Computed values

We ran r²SCAN on Mg2HfO4 in Fd-3m and found that its shear elastic modulus is 71.0 GPa, its modulus of elasticity is 185 GPa, its Poisson coefficient is 0.30, its theoretical density is 6.07 g/cm³, its bulk modulus of elasticity is 157 GPa and its A_U is 0.65.

When MgSc2Hf3N6 in C2/m is calculated with r²SCAN, the shear elastic modulus is 176 GPa, the modulus of elasticity is 420 GPa, the Poisson coefficient is 0.20, the theoretical density is 8.93 g/cm³, the bulk modulus of elasticity is 230 GPa and the A_U is 0.01.

When Sr3Ag3Zn8 in Immm is calculated with r²SCAN, the shear elastic modulus is 22.1 GPa, the modulus of elasticity is 58.5 GPa, the Poisson coefficient is 0.32, the theoretical density is 6.43 g/cm³, the bulk modulus of elasticity is 55.1 GPa and the A_U is 0.40.

When Ba2MgC6O6N6 in R-3 is calculated with r²SCAN, the shear elastic modulus is 34.6 GPa, the modulus of elasticity is 89.4 GPa, the Poisson coefficient is 0.29, the theoretical density is 3.83 g/cm³, the bulk modulus of elasticity is 64.5 GPa and the A_U is 4.3.

We ran r²SCAN on TbCo12B6 in R-3m and found that its shear elastic modulus is 119 GPa, its modulus of elasticity is 301 GPa, its Poisson coefficient is 0.27, its theoretical density is 8.34 g/cm³, its bulk modulus of elasticity is 218 GPa and its A_U is 0.23.

We ran r²SCAN on Sr2PdZn2 in C2/m and found that its shear elastic modulus is 13.9 GPa, its modulus of elasticity is 37.1 GPa, its Poisson coefficient is 0.33, its theoretical density is 5.24 g/cm³, its bulk modulus of elasticity is 36.3 GPa and its A_U is 1.0.

We ran r²SCAN on Mg3Pd4Au in Pmmm and found that its shear elastic modulus is 48.4 GPa, its modulus of elasticity is 128 GPa, its Poisson coefficient is 0.32, its theoretical density is 9.15 g/cm³, its bulk modulus of elasticity is 122 GPa and its A_U is 1.4.

We ran r²SCAN on AgMnTaS4 in Imma and found that its shear elastic modulus is 19.5 GPa, its modulus of elasticity is 53.6 GPa, its Poisson coefficient is 0.37, its theoretical density is 5.46 g/cm³, its bulk modulus of elasticity is 68.9 GPa and its A_U is 1.7.